- face-centered cubic Rh (110)/cubic Cu3VS4 (110) interface: r2SCAN+rVV10 with HSE06 band edges (remark: this method failed a lab check: a barrier's change between two metals on one substrate) electron injection barrier 0.569 eV, hole injection barrier 1.43 eV
- WSe2 monolayer on a TiSe2 electrode: r2SCAN+rVV10 with HSE06 band edges (remark: this method failed a lab check: a barrier's change between two contacts, against spectra) electron injection barrier 1.78 eV, hole injection barrier -0.0335 eV